Computed values

1. ScBP₂ [No. 164]: PET-OMat-S (machine-learned potential) V/N 15.1 Å^3/atom